DFT results

At the PBEsol on rescaled RPBE geometries level, the bound vacancy–carbon pair in Fe (iron) (No. 229) (ferromagnetic host with equilibrated vacancies, in 1 bar CH4 + 1 bar H2, compound phases excluded) (remark: not checked against measurements) shows a log10 of the equilibrium concentration of dissolved C in atoms per host atom at 100 °C of -36.2, a log10 of the equilibrium concentration of dissolved C in atoms per host atom at 400 °C of -17.3 and a log10 of the equilibrium concentration of dissolved C in atoms per host atom at 800 °C of -8.3.
According to r²SCAN, the bound vacancy–carbon pair in Pt (platinum) (No. 225) (vacancies in thermal equilibrium, CH4 and H2 partial pressures of 1 bar each, neglecting compound formation) (remark: not checked against measurements; run without spin, though r2SCAN would give the crystal moments) has a log10 of the equilibrium concentration of dissolved C in atoms per host atom at 100 °C of -34.4, a log10 of the equilibrium concentration of dissolved C in atoms per host atom at 400 °C of -16.4 and a log10 of the equilibrium concentration of dissolved C in atoms per host atom at 800 °C of -7.8.